{"formula": "wurtzite AlN", "sg": "P63mc", "case": "Hf on Al's site next to Zr on Al's site, charge 0, spin 1, about Cs symmetry, nucleus: N with 3 Al at 1.89 to 1.90 Å, 1 Hf at 2.10 Å and 1 Zr at 2.79 Å, 2.79 Å from the atom with the most spin", "xc": "r²SCAN on HSE06 geometries", "remark": "the ground state is unsure; in a test radical the isotropic part was over 25% off the all-electron value", "¹⁴N isotropic hyperfine coupling constant [MHz]": 2.83, "axial part b of the ¹⁴N hyperfine interaction (A∥ = a_iso + 2b) [MHz]": -0.72}
{"formula": "h-boron nitride", "case": "N_B-Va_B complex, at the measured lattice, charge +1, spin 1, about C2v symmetry, nucleus: N with 3 B at 1.42 to 1.44 Å, 2.91 Å from the atom with the most spin, mean of 2 alike", "xc": "PBEsol on HSE06 geometries", "¹⁴N isotropic hyperfine coupling constant [MHz]": 0.15, "axial part b of the ¹⁴N hyperfine interaction (A∥ = a_iso + 2b) [MHz]": 0.82, "e²Qq/h (¹⁴N) [MHz]": -0.27, "N↑ − N↓ in the atom's Voronoi cell [electrons]": 0.030}